DFT results

* hexagonal ZnIr₃ (No. 194): r²SCAN E_f 0.07 eV/atom
* Pr4Ni25 (R-3m): r²SCAN E_f -0.14 eV/atom
* triclinic V₈Bi₇SrO₃₂ (No. 1), spin polarization neglected: r²SCAN E_f -2.17 eV/atom
* monoclinic Th₅La₂NaCsSb₈ (No. 10): r2SCAN+rVV10 E_f -1.09 eV/atom
* orthorhombic Pr₂SiO₄Te: HSE (remark: 4f levels left out) computed E_g 2.88 eV
* monoclinic Zn₁₄Cd₇Mg₁₄GeSe₃₄ (No. 8): HSEsol atomic volume 24.7 Å^3/atom
* trigonal LiB₂₆N₂₆ (No. 147): r2SCAN+D4 crystal density 2.34 g/cm^3, energy above the convex hull of competing phases 28 meV/atom
* trigonal ReMoRuIn₁₈O₃₆ (No. 143): HSEsol computed E_g 2.67 eV